Simulation summary

PBEsol on HSE06 geometries run on wurtzite aluminium nitride, Ca dopant on an Al site, charge 0, spin 1/2, about Cs symmetry, nucleus: Al with 4 N at 1.88 to 1.90 Å, 3.27 Å from the atom with the most spin finished: quadrupole coupling constant C_Q(²⁷Al) = 1.73 MHz, N↑ − N↓ in the atom's Voronoi cell = 0.000 electrons